Task: estimate the optB88-vdW result for InNbS4 (space group R-3m).
Answer: density of states N(E) averaged over approximately E_F ± 0.2 eV 0.449 states/eV per atom

Q: What does MEAM (force field) give for the Mn-Fe compound MnFe2 (space group No. 69) (biaxially strained by -4.5% in the (001) plane)?
A: The V/N is 11.2 A^3/atom.